DFT results

With HSE, we obtain for BaGa$_8$O$_{48}$Se$_{16}$Sr$_3$ [#1] a calculated E$_{gap}$ of 5.78 eV. Calculations on BiHgO$_3$ [#146] with HSE yield a calculated E$_{gap}$ of 1.60 eV.